Calculated properties

* substrate-free ZrO₂ film 12 cation layers thick, cut parallel to the (101) plane of the monoclinic P21/c crystal, uncovered surfaces: r2SCAN+rVV10 (remark: the same calculation in HSE06 missed its lab check; the k-mesh can miss a band edge) mean bulk-based ionization potential (IP) of the top and bottom surfaces 6.17 eV
* gaseous TiF2(NMe2)2, name: bis(dimethylamido)difluorotitanium: ωB97M-V without VV10//ωB97X-D3(BJ) μ 3.31 D
* the reaction CO* → C* + O* on Co/Si-terminated CoSi(100): RPBE//rev-vdW-DF2 (remark: not checked against measurements; the surface itself rearranges) surface reaction energy ΔE, each adsorbate in its own cell 2.04 eV
* the gas-phase dissociative ionization e⁻ + CoCl(NH2) → CoCl⁺ + NH2 + 2 e⁻: PBE0-D3(BJ)//ωB97X-D3(BJ) (remark: not checked against measurements) minimum energy thermochemically required for the reaction at 0 K 11.97 eV
* bare Cu(111) surface relative to amorphous SiO₂ with 4.1 OH nm⁻², initial uptake of (cyclopentadienyl)tris(dimethylamido)hafnium after the inhibitor acetic acid (100 Pa; a full layer wherever it stays), precursor partial pressure 10 Pa: transition-state theory on r2SCAN+rVV10 (no better than guessing on published processes) (remark: this method missed its lab check on sticking probabilities; first steps on ideal surfaces, not a film's selectivity; one patch of a glass that a learned potential made; the slab has a lower form; this approach missed its lab check on selectivity; uptake on Cu(111) is rough; uptake on SiO2 may be too low) log10 of the uptake rate ratio of Cu(111) to SiO₂ at 150 °C -17.6, log10 of the uptake rate ratio of Cu(111) to SiO₂ at 250 °C -13.7
* an interstitial H2 molecule in amorphous In-Ga-Zn oxide (In:Ga:Zn = 1:1:4), mean over sites beside voids: DD-PBE0 + transition-state theory with r2SCAN prefactors (remark: a learned potential made the glass; not checked against measurements) lg of the lowest-barrier H₂ → metal–H + hydroxyl rate in s⁻¹, 0 charge state, 100 °C 7.3, lg of the lowest-barrier H₂ → metal–H + hydroxyl rate in s⁻¹, 0 charge state, 250 °C 8.7, lg of the lowest-barrier H₂ → metal–H + hydroxyl rate in s⁻¹, 0 charge state, 400 °C 9.4
* Cu + Bi system (two neutral atoms in free space), lowest-energy state found, classical scattering from the repulsive branch, as a function of c.m. collision energy: scalar-relativistic ωB97M-V (remark: not checked against measurements) cross section for momentum transfer at an energy of 100 eV 4.75 Å², cross section for momentum transfer at an energy of 300 eV 3.10 Å², cross section for momentum transfer at an energy of 1000 eV 1.74 Å², cross section for momentum transfer at an energy of 3000 eV 0.967 Å²
* the gas-phase dissociation W(vinyl)Cl5⁺ (rearranged) → WCl5⁺ + C2H3: ωB97M-V//ωB97X-D3(BJ) (remark: not checked against measurements) dissociation energy D_0 2.81 eV
* Al₅W in P6₃22, No. 182, chlorine-on-aluminum substitution, Al 2d site: RPBE + defect scattering theory (remark: not checked against measurements; only the initial slope, as a whole at.% may add far less) Δρ0,avg/c in the dilute limit 57.6 μΩ cm per at.%
* amorphous In-Ga-Zn-O (In:Ga:Zn = 1:2:1), O atom (bonded to 2 Ga and 2 Zn at 1.84 to 2.44 Å), quenched structure 1, no defects: r2SCAN with semicore states (remark: such values missed their lab check; a learned potential made the glass) ¹⁷O quadrupole coupling constant (C_Q) 3.97 MHz
* gaseous CHClBr2, name: dibromochloromethane: CCSD(T)//ωB97X-D3(BJ) vertical ionization energy 10.60 eV
* Co(CO)₃(NO)* → Co(CO)₃* + NO* on Si-terminated CoSi₂(111) with 16.1 preadsorbed Si atoms/nm², surface cell area 1.12 nm²: r2SCAN+rVV10//rev-vdW-DF2 (remark: the same calculation in rev-vdW-DF2 missed its lab check on clean surfaces' barriers; the clean surface's value is doubtful; it binds differently on the clean surface) ΔΔE_TS (covered − clean, each vs. gas phase) 0.05 eV
* amorphous In-Ga-Zn oxide (In:Ga:Zn = 3:2:1), O atom (neighbours In at 2.07 Å (which has 4 O), In at 2.11 Å (5 O), In at 2.26 Å (6 O); 2.43 Å from the defect) at interstitial H (charge 0; as H on metal; nearest metals Ga at 1.9 Å, In at 2.4 Å, In at 2.5 Å, In at 2.6 Å and Ga at 2.9 Å): HSE06 on r2SCAN geometries (remark: a learned potential made the glass; this form is never the stable one in HSE06) ¹⁷O isotropic hfcc -18.3 MHz, principal ¹⁷O hyperfine coupling constant of smallest magnitude -6.3 MHz, oxygen-17 principal hyperfine parameter A of intermediate magnitude -6.8 MHz, principal value of A(¹⁷O) with the largest magnitude -41.7 MHz
* amorphous In-Ga-Zn-O (In:Ga:Zn = 1:1:2), Zn atom (neighbours O at 1.88, 1.93 and 2.16 Å; H at 1.67 Å; nearest metal In at 3.00 Å; 1.67 Å from the defect) at interstitial H (charge -1; as H on metal; nearest metals Zn at 1.7 Å, Zn at 1.9 Å, In at 2.2 Å, Zn at 2.7 Å and Ga at 3.5 Å): LAK on r2SCAN geometries (remark: such values missed their lab check; a learned potential made the glass; usually not the lowest form at this charge) zinc-67 quadrupolar coupling C_Q 31.6 MHz, asymmetry ηQ of the quadrupole coupling tensor 0.38
* gas-phase dissociation PH2(NHMe)⁺ → PH2 + NHMe⁺ (rearranged): ωB97M-V//ωB97X-D3(BJ) (remark: not checked against measurements) dissociation energy D_0 0.82 eV
* bare W(110) versus amorphous SiO2 with 4.1 OH per nm², initial uptake of (cyclopentadienyl)tris(dimethylamido)hafnium after the inhibitor acetylacetone (enol) (100 Pa; a layer with a one-molecule gap in each cell wherever it stays), precursor at 10 Pa: transition-state theory on rev-vdW-DF2//r2SCAN+rVV10 (no better than guessing on published processes) (remark: this method missed its lab check on sticking probabilities; first steps on ideal surfaces, not a film's selectivity; one patch of a glass that a learned potential made; the limits are for a further step that takes 1 s or no time; the slab has a lower form; this approach missed its lab check on selectivity; uptake on W(110) may be too high) minimum log10 ratio of the uptake rate on W(110) to that on SiO₂ at 150 °C -1.1, upper end of the range of log10(rate on W(110) / rate on SiO₂) for uptake at 150 °C 0.0
* hexagonal La₂O₃(0001) hydroxylated to 10.0 OH groups per nm², band of the bend of OH bonded to two La (mixed with the bend of OH bonded to three La; the lower in wavenumber of 2 such; one mode per cell), cell area 1.2 nm²: r2SCAN+rVV10 (remark: not checked against measurements; one of several forms of this termination) out-of-plane IR intensity per cell 12 km/mol
* dissociation of adsorbed SiFI₂ into SiFI* and I* on Si-terminated Mo₃Si(110): rev-vdW-DF2 (remark: not checked against measurements) surface reaction energy ΔE, each adsorbate in its own cell 0.14 eV
* the aqueous cleavage of the Si-O bond of Si(OPO(OH)2)(OSiH3)2-OSiH3 (a cluster model of SiO2) by acid hydrolysis with H3O⁺, 3 further explicit waters, etchant at 1 mol/L, associative path: ωB97M-V/SMD//B3LYP-D4 (remark: this method missed its lab check; probably too high, as the hydronium must stay beside the bond) ΔGPC relative to isolated reactants (T = 25 °C) 31.0 kJ mol⁻¹
* wurtzite AlN with oxygen substituted on 6.25% of anion sites and a compensating cation-vacancy concentration of 2.08% of cation sites, (0001) film at -2% biaxial strain, Al47N45O3 cell, single domain: DFT-PBEsol (remark: not checked against measurements) piezoelectric tensor element e33 1.20 C m⁻², piezoelectric tensor element e31 -0.78 C m⁻², piezoelectric tensor element e15 -0.48 C m⁻², thin-film piezoelectric stress constant e31,f (clamped) -1.10 C m⁻²
* cleavage of the Sn–O bond in the tin-oxo resist model cluster Sn(CH₃)(OH)₂-OSn(OH)₂CH₃ by aqueous HCl, microsolvated by 3 additional H2O, c(preassociated etchant) = 1 mol/L, entering ligand first adds to the metal center: ωB97M-V/C-PCM//B3LYP-D4 (remark: this method missed its lab check; the change with temperature is unreliable; the metal has fewer neighbors than in many solids, so may react far more easily than its film; the metal may hold too few waters; ωB97M-V's barriers on metals are below measured ones; forms with a further bridge, which can be much lower, were left out) log10(k_Eyring/s⁻¹) per bond at 80 °C with 1 mol/L pre-associated etchant 7.5
* Ir in Fm-3m, (501) surface, unreconstructed, vicinal to (100): RPBE on rescaled PBEsol geometries (remark: not checked against measurements) surface energy σ 2.7 J m⁻²
* the gas-phase dissociation SiCl(OMe) → Si(OMe) + Cl: ωB97M-V//ωB97X-D3(BJ) (remark: not checked against measurements) bond dissociation energy at 0 K 4.75 eV
* bare Mo(110), C atom (bonded to 2 H and 2 C; one of 2 alike) of intact adsorbed BuOH, coverage 0.89 per nm²: PBEsol ΔSCF on r2SCAN+rVV10 geometries (remark: its lab check passed, but had no case like this) C 1s BE (vs. EF, one-point calibration to experiment) 285.09 eV